Calculated properties

When ScB7N8 [Pmm2] is calculated with PBE+D3(BJ), the mass per unit volume is 2.494 g/cm³, the average nearest-neighbour interatomic distance is 1.496 Å, the unit cell dimension a is 2.604 Å, the cell length b is 12.73 Å, the c-axis lattice parameter is 4.672 Å and the average distance from the Sc site to its 3 nearest neighbors is 1.742 Å.
We ran DFT (PBE) on CdHgS2 [No. 156] and found that its mass per unit volume is 5.892 g/cm³, its average nearest-neighbour interatomic distance is 2.580 Å, its unit cell dimension a is 4.224 Å, its c-axis lattice parameter is 6.877 Å and its average distance from the Hg site to its 4 nearest neighbors is 2.594 Å.